{"compound": "rhombohedral perovskite lanthanum aluminate", "system": "strontium-fluorine pair (Sr(La)–F(O)), in its lowest form at each charge", "method": "DD-r2SCAN", "remark": "rough, as the host's stress is far from linear; depends on the cell's size; not checked against measurements", "lowest principal elastic dipole moment at charge 0 (positive sign: defect expands the lattice) [eV]": -5.4, "intermediate eigenvalue of the elastic dipole tensor in charge state 0 (positive for lattice expansion) [eV]": -4.0, "largest eigenvalue of the defect force-dipole tensor at charge 0 (positive when the defect expands the lattice) [eV]": 11.5}
{"compound": "β-gallium oxide", "space_group": "C2/m", "system": "nitrogen-hafnium pair (N(O)–Hf(Ga)), in its lowest form at each charge", "method": "DD-r2SCAN", "remark": "the pair may not be bound; the supercell may bias an open shell's anisotropy; not checked against measurements", "lowest principal value of the defect elastic dipole, q = +1, Fermi energy at the valence-band maximum (expansion positive) [eV]": 9.7, "second-largest principal value of the elastic dipole tensor P_ij at q = +1 with the Fermi level at the valence band edge (positive sign for expansion) [eV]": 13.1, "highest principal component of the elastic dipole tensor, P_max (charge state +1, Fermi level at the valence band maximum, positive for expansion of the host) [eV]": 14.9}